NaAg3HfTe4 [No. 215] (+0.8% axial strain in the [001] direction) was studied in PBEsol, where its mean atomic volume equals 31 Å^3/atom. Sn5SSe3Te [No. 160] was studied in PBEsol, where its mean atomic volume equals 27 Å^3/atom.